First-principles data

With LDA, we obtain for NaAsSTe in Pmm2 a density of electronic states g(E) within roughly 0.4 eV on either side of the Fermi level of 0.333 states/eV per atom.
With HSE06@PBE, we obtain for a two-dimensional structure of lead monoxide (PbO) (+1.5% biaxial strain in its plane) a CBM depth below vacuum of 1.96 eV.